Zr2TiGeO8 (Cm), at 20 GPa by B3LYP -> calculated bandgap 5.40 eV
O₈TiZr₃ (P2/m) by MACE-MPA-0 (machine-learned potential) -> ΔEf -3.38 eV atom⁻¹